DFT results

Task: estimate the an optimally tuned hybrid (PBE-based) result for (As₄SeS₂)(As₄S₃)₂ [P1̄, #2].
Answer: tuned share of exact exchange at short range 30.7 % and spread of the Wannier function that it's tuned on 4.22 Å²

Task: estimate the r2SCAN+rVV10 result for Na₂(BH₄)Cl [I4₁/a, #88].
Answer: bulk modulus 27 GPa

Task: estimate the HSE06 with spin-orbit coupling result for perovskite LaInO₃.
Answer: theoretical band gap 4.27 eV

Task: estimate the hybrid DFT (HSE06) result for Mg₂HfTiO₆ [R3, #146].
Answer: theoretical least direct gap 5.57 eV

Task: estimate the DFT (r2SCAN) result for Pr₅As₂O₁₀Cl [C2/m, #12].
Answer: volume 16.4 Å³ per atom

Q: What does r2SCANh give for Y₇Cu₁₆TaO₃₂ [C2, #5]?
A: The volume is 10.6 Å³ per atom.

Q: What does r2SCAN+U+rVV10 give for Cr₁₈Si₅O₃₃(CH₃)₅(BO₃) [P3, #143]?
A: The density is 3.26 g/cm³ and the energy above competing phases is 46 meV/atom.

Q: What does r2SCAN+rVV10 give for Al4Ge3Sb4SiO24 [Cmm2]?
A: The electron effective mass is 0.36 electron masses.

Q: What does r2SCAN+rVV10 give for CsK₇Si₈ [P23, #195]?
A: The formation energy is -0.14 eV per atom.

Task: estimate the r2SCAN+rVV10 result for BiSc₃Ge₆Se₁₂ [C2/m, #12].
Answer: magnetic moment 0.00 μB per atom

Q: What does r2SCANh give for Ca15BeZrO3(SeO3)15 [P1]?
A: The formation energy is -2.09 eV per atom.

Q: What does HISS give for CdAs₂O₆ [P321, #150]?
A: The theoretical band gap by HISS is 3.35 eV and the theoretical excess of the least direct gap over the band gap by HISS is 0.10 eV.

Q: What does r2SCAN+rVV10 give for SnGe₂S₃ [Pmn2₁, #31]?
A: The formation energy is -0.35 eV per atom.

Task: estimate the DFT (r2SCAN) result for CrIr₃ [P6₃/mmc, #194].
Answer: bulk modulus 317 GPa

Task: estimate the r2SCAN+rVV10 result for Cs₃BAs₂ [C2/c, #15].
Answer: bulk modulus 16 GPa

Task: estimate the DFT (r2SCAN) result for Mg₁₄Rh₆IrCu₂₁(0001) surface [R3̄, #148] (remark: on the Mg side of (0001), C next to Ir and Mg, H to Ir).
Answer: energy of CH4's fragments side by side in r2SCAN -0.27 eV

Task: estimate the DFT (r2SCAN) result for MgPdIn [F4̄3m, #216].
Answer: volume 21.1 Å³ per atom

Task: estimate the DFT (r2SCAN) result for Bi₃Ga₅O₁₂ [Pm, #6].
Answer: density 7.34 g/cm³, energy above competing phases 20 meV/atom and cohesive energy 4.54 eV/atom

Q: What does r2SCAN+rVV10 give for GdLu₂Al₅O₁₂ [I4̄2d, #122]?
A: The bulk modulus is 195 GPa.

Q: What does hybrid DFT (HSE06) give for YbBe₂N₂ [I4/mcm, #140]?
A: The theoretical least direct gap is 1.52 eV and the theoretical band gap with spin-orbit coupling is 0.96 eV.

Q: What does DFT (r2SCAN) give for Mn₃TiN₄ [Pm3̄m, #221]?
A: The formation energy is -0.93 eV per atom.

Task: estimate the r2SCAN+rVV10 result for La₂AsN [R3̄m, #166].
Answer: bulk modulus 94 GPa

Task: estimate the DFT (r2SCAN) result for AgNb2O6 [Pbcn].
Answer: bulk modulus 126 GPa

Task: estimate the learned potential, on a structure that it relaxed and DFT didn't result for Ba₃In₂As₄(100) surface [C2/c, #15].
Answer: adsorption energy of O by a learned potential, on a structure that it relaxed and DFT didn't -0.02 eV, adsorption energy of S by a learned potential, on a structure that it relaxed and DFT didn't -1.15 eV and adsorption energy of O less that of S by a learned potential, on a structure that it relaxed and DFT didn't 1.13 eV